Simulation summary

87R-SiC, (11-20) in-plane biaxial strain of -1.2% by HSE -> calculated Eg 2.75 eV; vs observed: unstrained SiC (4H, P63mc): band gap = 3.26 eV (below 5 K)
monoclinic PdSnTeSe₃ [P2₁], ε_[010] = -1%, uniaxial by GGA-PBEsol -> calculated Eg 0.00 eV
Sc8ZrN6 [R-3], at 1.5 GPa by r²SCAN -> calculated Eg 0.00 eV
monoclinic GaBr₂I [C2/m], under 4 GPa by optB88-vdW -> calculated Eg 2.57 eV
orthorhombic Ca₂Ni₂Cu [Immm] by HSE -> calculated Eg 0.00 eV
tetragonal NaAg₂GeSi [I4mm], at the lattice parameters of SrAg₂GeSi by r²SCAN -> calculated Eg 0.00 eV
orthorhombic Zr₃Ga₃Al₂ [Pmmm] by r2SCAN+SOC -> calculated Eg 0.00 eV
monoclinic Rb₂PbHfSe₄ [P2/m], at the lattice parameters of K₂PbHfSe₄ by r²SCAN -> calculated Eg 0.77 eV
monoclinic HfPt₂S₆ [C2/m] by HSE12s -> calculated Eg 1.67 eV
tetragonal CsRb₂AsO₄ [I-42m] by HSEsol -> calculated Eg 4.98 eV
Al4P3As [R3m], on the lattice of Ga4P3As by GW (G0W0 from r2SCAN) -> calculated Eg 2.10 eV
trigonal HfNbSe₄ [P-3m1] by DFT-LDA -> calculated Eg 0.00 eV
hexagonal Ba₂SrBr₆ [P-62m] by GGA-PBEsol -> calculated Eg 3.50 eV
tetragonal YLu₂As₃ [I4/mmm] by DFT-LDA -> calculated Eg 0.00 eV
Y8C2BiAs3 [Amm2], on the lattice of Y8C2BiSb3 by HSE -> calculated Eg 0.00 eV
orthorhombic ordered MgS₀.₆Se₀.₄ [Immm] by GW (G0W0 from PBE) -> calculated Eg 3.19 eV